MoF6 adsorbed on bare monoclinic HfO2(001), coverage 0.95 per nm², intact by r²SCAN+rVV10 (remark: partly dissociated, with a bond stretched by over 18%; the surface is metastable, as it has a lower form; at best metastable, as a reacted form is lower in r2SCAN+rVV10; a bond of the surface opens) -> Q_Bader(adsorbate), net -0.61 e, VL shift upon adsorption 0.40 eV
ligand redistribution WO2(CH3)Cl(g) + Al(CH3)3(g) → WO2(CH3)2(g) + Al(CH3)2Cl(g) by PW6B95-D3(BJ)//ωB97X-D3(BJ) (remark: not checked against measurements; the saddle lies below the separated products) -> enthalpy barrier at 298 K with respect to the free reactants on the singlet potential energy surface -55.9 kJ mol⁻¹
amorphous In-Ga-Zn-O (In:Ga:Zn = 1:4:1), O atom (bonded to 2 Ga and 2 Zn; 2.46 Å from the defect) at an O vacancy holding two H (charge 0; as two H on metals; the missing O was bonded to 3 Ga and 1 Zn; nearest metals Ga at 1.7 Å, Ga at 2.0 Å, Ga at 2.4 Å, Zn at 2.7 Å and Ga at 3.5 Å) by r2SCAN (remark: not checked against measurements; a learned potential made the glass; with the core hole its sign may differ) -> initial-state O 1s core-level binding energy shift relative to the O average in the defect-free film -0.21 eV, O 1s binding energy shift in the initial-state approximation, relative to the same atom without the defect -0.73 eV
Al(C2H5)3 adsorbed on the N(CH3)2-precovered (3.4 nm⁻²), Al/Sc-terminated Al3Sc(111) surface, slab area 1.16 × 10⁻¹⁴ cm² per cell by optB88-vdW//rev-vdW-DF2 (remark: a rough estimate, and no saddle) -> penetration energy of the molecule through the preadsorbed layer vs. gas phase 0.27 eV
elementary step SiH3Cl* → SiH2Cl* + H* on the Si termination of NiSi2(111) at 9.5 nm⁻² Cl precoverage, slab area 1.15 × 10⁻¹⁴ cm² per cell by rev-vdW-DF2 (remark: this method missed its lab check on clean surfaces' barriers; the surface itself rearranges; the layer rearranges into a higher form than its reference, and a lower one may exist) -> activation barrier relative to the adsorbed reactant 1.82 eV, activation barrier for the back reaction starting from separately adsorbed products 1.13 eV, transition-state energy relative to the gas-phase reactant 1.57 eV
hydroxylated anatase TiO2(001) (4.7 terminal OH nm⁻²), reaction O-H* + Si2Cl6 → O-Si(SiCl3)Cl2* + HCl (first ligand exchange; SiCl3 = trichlorosilyl), slab model with a 1.28 nm² lateral cell by r²SCAN+rVV10 (remark: other bonds change too; the saddle may be that of another motion) -> zero-point correction to the reaction barrier measured from an intermediate state 0.00 eV, change in the transition-state energy on including ZPE, versus separated reactants 0.01 eV
amorphous MgAl2O4, one triplet O2 molecule, at one cell's lowest site, centred 2.22 Å from the nearest atom of the undisturbed glass, closest contact O to O 2.44 Å, at rest by r²SCAN+rVV10 (remark: a learned potential made the glass; the search can miss sites where the gas takes an electron or reacts) -> net Bader charge on the molecule -0.20 e, fraction of the free-molecule spin retained on the molecule 0.93, bond length of the molecule 1.235 Å, Δr_max of the host atoms 0.30 Å, glass strain energy 0.35 eV
cobalt monosilicide (CoSi) in P2_13, No. 198, O atoms randomly occupying interstitial sites, c = 6.2/100 per lattice site, FM starting guess by LDA on PBEsol geometries -> density of states at the Fermi level 0.36 states/(eV atom)
magnesium oxide (MgO) in Fm-3m, No. 225, complex formed by Al on the Mg site and Li on the Mg site, ground-state configuration in each charge state by HSE06 (remark: not checked against measurements) -> V_rel (q = 0) -4.8 Å³, minimum dE_f/dε over defect orientations for biaxial tensile strain in the (001) plane, charge state 0 66 meV/%, max. slope of formation energy vs. (001) biaxial tensile strain across orientational variants of the defect, charge 0 75 meV/%, dE_f/dε for uniaxial stress ∥ [110] (ε > 0 in tension, q = 0, min. over orientations) 30 meV/%, dE_f/dε for uniaxial stress ∥ [110] (ε > 0 in tension, q = 0, max. over orientations) 41 meV/%
Au in Fm-3m, C trapped at a vacancy, vacancies in equilibrium, under 1 bar each of CH4 and H2, if no compound forms by r2SCAN (remark: not checked against measurements) -> log₁₀ solubility of C (C/host atomic ratio) at 100 °C -67.7, log₁₀ solubility of C (C/host atomic ratio) at 400 °C -34.8, log₁₀ solubility of C (C/host atomic ratio) at 800 °C -19.2
bulk CrF3 in R-3c, etch reaction CrF3(s) + 3 CH4(g) → Cr(CH3)3(g) + 3 HF(g) by ωB97M-V//r²SCAN+rVV10 (remark: only r2SCAN+rVV10 has a lab check's verdict) -> overall reaction energy per atom removed 8.68 eV
the reaction HCOOH* → HCO* + OH* on Ir(111) precovered with 1.9 acac per nm², 1.61 nm² cell, acac: acetylacetonate by harmonic transition-state theory on rev-vdW-DF2 (remark: this method missed its lab check on clean surfaces' barriers; any barrier to entering the layer is left out) -> log10 γ (reaction probability per gas-phase collision with the surface, no blocking by the layer, 300 °C) -1.1